DFT results

Task: estimate the PBE+U result for Ca3RhCrO6 (R-3c).
Answer: net magnetization 0.00 μB/atom